DFT results

compound & space group & case & functional & remark & result \\
\hline
Ge & Fd$\bar{3}$m & H interstitial at the 30° Shockley partial dislocation, Burgers vector 1/6⟨112⟩, line along ⟨110⟩, glide plane (111), core structure: glide set, with its core atoms paired along the line, one defect per 16.1 Å of line & HSE06 on r2SCAN geometries & the same calculation in r2SCAN missed its lab check in Si; an electronic state is unsure & dislocation binding energy for a Fermi level 0.11 eV above the valence band maximum, positive if attractive 0.62 eV; dislocation binding energy for a Fermi level 0.61 eV above the valence band maximum, positive if attractive 0.86 eV \\
SiC & F$\bar{4}$3m & N_C at the C core of the Lomer edge dislocation, Burgers vector 1/2⟨110⟩, line along ⟨110⟩, glide plane (001), core structure: 5/7 ring, one defect per 12.3 Å of line & DFT-r2SCAN & this method missed its lab check in Si; the crystal between the cell's cores is strongly sheared & dislocation binding energy for a Fermi level 0.34 eV above the valence band maximum, positive if attractive 0.95 eV; dislocation binding energy for a Fermi level 1.66 eV above the valence band maximum, positive if attractive 0.95 eV \\
Co & P6$_3$/mmc & tantalum solute on a cobalt site at an edge ⟨a⟩ dislocation on the basal plane, Burgers vector 1/3⟨11-20⟩, line along ⟨1-100⟩, glide plane (0001), one defect per 8.7 Å of line & r2SCAN on RPBE geometries & this method missed its lab check in other metals; this method wrongly puts fcc cobalt below hcp & dislocation binding energy E$_b$ (E$_b$ > 0 means attraction) 0.32 eV \\
Rh & Fm$\bar{3}$m & B interstitial at the 1/2⟨110⟩ edge dislocation, Burgers vector 1/2⟨110⟩, line along ⟨112⟩, glide plane (111), one defect per 9.3 Å of line & RPBE on PBEsol geometries & the same calculation in r2SCAN missed its lab check in other metals & dislocation binding energy E$_b$ (E$_b$ > 0 means attraction) 0.68 eV \\